With HSE06 on r²SCAN geometries, we obtain for an In atom (bonded to 5 O at 2.05 to 2.20 Å) in amorphous In-Ga-Zn oxide (In:Ga:Zn = 3:2:1) (defect-free, quenched sample 5) (remark: such values missed their lab check, which had only other elements; a learned potential made the glass) a nuclear quadrupole interaction constant C_Q(¹¹⁵In) of 303 MHz.
Calculations on a free-standing (101) film of 5 cation layers cut from tetragonal (P42/nmc) ZrO2 (indexed on a 3.6 × 3.6 × 5.2 Å cell, with 4 × (O replaced by NH) on each face per 45 Å² cell) with r²SCAN+rVV10 (remark: not checked against measurements; sensitive to the arrangement of H; the k-mesh can miss a band edge) yield a higher of the two faces' vacuum levels minus the valence band edge energy of 5.45 eV, an ionization energy of the surface with the lower vacuum level of 5.38 eV, a higher-vacuum-level-side electron affinity of 1.47 eV and an electron affinity of the surface with the lower vacuum level of 1.40 eV.